First-principles data

Compound, Symmetry, Case, Method, Result, observed
zinc-blende AlP, -, -, PBE, unit-cell parameter a 5.506 Å; density 2.307 g/cm3; avg. NN distance rNN 2.384 Å; mean nearest-neighbour (NN) distance of aluminum for a coordination number of 4 2.384 Å, "a = 5.46 Å (300 K), density = 2.4 g/cm³ (cubic, 300 K)"
beta-Si3N4, -, "vanadium substitutional on silicon, 1 out of 12", PBEsol, "unit-cell parameter a 7.678 Å; lattice parameter c 2.937 Å; doped-site bond distance d_avg, averaged over the 4 nearest neighbours 1.845 Å; volumetric strain based on volume per atom 1.924 %", -
Ga4Al2N5P, "P3m1, No. 156", "Sn_{Al} center (next to 4 N), 1 out of 8", r2SCAN, "unit-cell parameter a 3.291 Å; lattice parameter c 16.22 Å; doped-site bond distance d_avg, averaged over the 4 nearest neighbours 2.107 Å; volumetric strain based on volume per atom 2.280 %", -
HfMoAs2, "Imm2, No. 44", -, PBEsol, unit-cell parameter a 3.341 Å; lattice parameter b 3.534 Å; lattice parameter c 11.73 Å, -